Simulation summary

InGaAl4N3P3 [Cm]; PET-MAD-S 1.6 (machine-learned potential); volume: 15.8 Å³/atom